## nickel monosilicide (NiSi) [Pnma], structure type MnP, lattice parameters b < a < c, [010] tensile test under uniaxial stress conditions
PBEsol results
remark: not well converged with the k-mesh, so an early peak may not be real
tensile stress (true) at 15% extension: 12.3 GPa
tensile stress (true) at 16.4% extension: 12.5 GPa
tensile stress (true) at 17.5% extension: 12.3 GPa
tensile stress (true) at 18.8% extension: 12.0 GPa
tensile stress (true) at 20% extension: 11.4 GPa